First-principles data

[HSEsol] tetragonal CdNa2S4Sn in No. 82: total magnetic moment per atom = 0.00 Bohr magnetons per atom
[HSE06 under pressure (with r²SCAN's cells and pressures)] K4MgZnSn2 in C2/m: HSE06 band gap volume deformation potential = 0.12 eV, dE_g/d ln V of the lowest direct gap (HSE06) = -0.10 eV
[r2SCAN meta-GGA] triclinic Ba3PdSr6 in No. 2: total magnetic moment per atom = 0.03 Bohr magnetons per atom
[HSE06 hybrid DFT] orthorhombic Pt3Rb2S4 in No. 69: computed band gap = 2.48 eV
[r2SCAN meta-GGA] LiTaF6 in R-3: mass per unit volume = 4.70 g/cm³, decomposition energy ΔE_d (compound minus competing phases) = -75 meV atom⁻¹, cohesion energy = 5.34 eV atom⁻¹
[HSE06 hybrid DFT] monoclinic H4P4Ru in No. 15: computed minimum direct energy gap = 2.29 eV
[r2SCAN meta-GGA] triclinic AlMnOs in No. 2: total magnetic moment per atom = 0.00 Bohr magnetons per atom
[DFT (PBE)] orthorhombic B6CeTa2 in No. 71, no spin: V/N = 11.1 Å³/atom